Q: What does HSE06 on r²SCAN geometries give for an H atom (neighbours Zn at 1.75 Å (which has 3 O), In at 2.10 Å (5 O); nearest O at 2.62 and 2.79 Å) at interstitial H (charge -1; as H on metal; nearest metals Zn at 1.7 Å, In at 2.1 Å, Zn at 2.9 Å, Ga at 3.0 Å and In at 3.2 Å) in amorphous form of InGaZnO4 (remark: such values missed their lab check, which had only other elements; a learned potential made the glass; usually not the lowest form at this charge; includes a lasting rearrangement of the glass; the sign means little, as η is near 1)?
A: The quadrupolar coupling C_Q(²H) is 0.029 MHz and the quadrupolar asymmetry parameter η_Q is 0.88.